| Compound | Symmetry | System | Method | Remark | Result |
|---|---|---|---|---|---|
| scandium niobate | C2/m, no. 12 | - | GGA-PBEsol | - | total (electronic + ionic) dielectric constant 22.1 |
| SiSnO4 | Cmmm, no. 65 | - | PET-OMat-S (machine-learned potential) | - | average κL at room temperature 23.53 W/mK; Tr(κL)/3 at room temperature with zero isotopic mass variance 24.36 W/mK |
| BaAlGaB2O7 | R3, no. 146 | +2.4% [11-20] uniaxial strain, lateral dimensions fixed | GGA-PBEsol | - | total (electronic + ionic) dielectric constant 6.7 |
| NbNi4Ga | C2/m, no. 12 | -2% (010) biaxial strain | GGA-PBEsol | - | theoretical band gap 0.00 eV |
| NbP2 | C2/m | +1.2% uniaxial strain along [010] | HSE | - | theoretical band gap 0.00 eV |
| Cd4Zn4S5Se3 | R3m | - | HSE | - | theoretical band gap 1.71 eV |
| Ta2ZnC | R-3m, no. 166 | - | PET-MAD-S 1.6 (machine-learned potential) | - | ΔEf -0.47 eV atom⁻¹ |
| Cd4HgSeTe4 | I-4, no. 82 | -1.2% uniaxial deformation along [110] | r²SCAN | - | lowest optical-branch frequency at the BZ center (negative for an imaginary mode) 31.72 cm⁻¹ |
| Zr5TaAu2 | P-4m2, no. 115 | - | rev-vdW-DF2 | doubtful: it includes the strain energy of another functional's geometry | ΔEf -0.32 eV atom⁻¹ |
| MgZrCu | P4/nmm | - | r²SCAN | - | near-Fermi-level density of states (DOS, window half-width ≈ 0.2 eV) 0.385 states/eV per atom; ħω_p (directional average) 4.559 eV; intraband plasma energy for polarisation parallel to the basal plane 4.835 eV; unscreened plasma frequency along c 3.951 eV; direction-averaged resistivity scaling figure of merit (ρ0λ) 15.63 10⁻¹⁶ Ω m²; ρ0λ within the basal plane 14.33 10⁻¹⁶ Ω m² |
| MgInGa4S8 | F-43m | - | CHGNet 0.3.0 (machine-learned potential) | - | average volume per atom 20.7 Å^3/atom |
| V2O | P-3m1, no. 164 | - | LDA | without LO-TO splitting | highest-frequency Γ mode without LO–TO splitting 529 cm⁻¹ |
| La2RuAg | P2_1/m, no. 11 | - | GGA-PBEsol | - | bulk modulus K 55 GPa |
| CoIn2 | I4/mcm, no. 140 | - | optB88-vdW | doubtful | near-Fermi-level density of states (DOS, window half-width ≈ 0.2 eV) 0.845 states/eV per atom |
| ScNbS4 | P2/c, no. 13 | - | PET-MAD-S 1.6 (machine-learned potential) | - | ΔEf -1.40 eV atom⁻¹ |
| VTiSiC3 | P3m1 | - | r²SCAN | - | average volume per atom 11.6 Å^3/atom |